Simulation summary

B2 RuTi; BLYP; density of states within about 0.2 eV of the Fermi energy: 0.296 states/eV per atom; mean carrier speed at the Fermi energy: 6.560 10⁵ m/s
In5AlAs6 in No. 8, neutral antisite arsenic on the indium sublattice (site 1 of 5), 36-site supercell, all Δμ = 0 relative to the elemental phases; GGA-PBE (remark: doubtful: it includes the strain energy of another functional's geometry); formation enthalpy: 1.52 eV
monoclinic InSe in C2/m; LDA (remark: doubtful: it includes the strain energy of another functional's geometry); heat of formation: -0.46 eV atom⁻¹ [measured: InSe (phase not stated): formation enthalpy -28 kcal/mol (298 K)]
LaBiOSe2 in No. 129; HSE06@PBE; theoretical band gap: 0.92 eV
Pt in Fm-3m, (001) surface, 9.9 Å film; GGA-PBEsol; density of states within about 0.2 eV of the Fermi energy: 1.868 states/eV per atom
InP, (110) film, ~8 Å thick, outermost P replaced by Sb; HSE06@PBE; theoretical direct band gap: 1.174 eV
HfSSe in No. 156, sheet, 2-layer stack; PBE+D3(BJ); E_vac − E_CBM: 5.04 eV
ordered Si2.5Ge0.5N4 in No. 6; r²SCAN; lattice parameter along the a axis: 7.659 Å; cell length b: 2.934 Å; unit-cell edge length c: 7.684 Å; ∠(a, c) of the conventional cell: 119.8 degrees
Ta2NbGe3Si3 in No. 5, (001)-oriented surface, 13.4 Å thin film; LDA; E_vac − EF: 4.58 eV
Cd4Hg2SSe5 in P3m1, P substituting for Se (site 5 of 5), 1 in 15; LDA; substitution energy E_sub: 1.74 eV
ordered Ge1.5Si1.5N4 in No. 5, antimony on the germanium site (site 1 of 2), site fraction 1/6; GGA-PBE; maximum spin magnetic moment on a single atom: 0.171 Bohr magnetons
ScNiSi in Pnma, (010) surface, 6.0 Å film; PET-OMat-S (machine-learned potential); surface energy γ: 1.81 J/m2
Li2PNO2 in Cmc21, C substituting for N, 25% C; r²SCAN+D4; net μ_spin per cell: 1 Bohr magnetons; maximum spin magnetic moment on a single atom: 0.373 Bohr magnetons
In4PAs2Sb in No. 65, neutral antimony monovacancy, 32-site supercell, all Δμ = 0 relative to the elemental phases; PET-OMat-S (machine-learned potential); formation enthalpy: -0.41 eV
L12 AuCu3 in No. 221, (111)-oriented surface, 12.9 Å thin film; PBEsol+D3 (remark: doubtful: it includes the strain energy of another functional's geometry); surface energy γ: 2.18 J/m2
L12 Fe3Pt in Pm-3m, (111) surface, 8.5 Å film; GGA-PBE; density of states within about 0.2 eV of the Fermi energy: 1.163 states/eV per atom; maximum spin magnetic moment on a single atom: 2.835 Bohr magnetons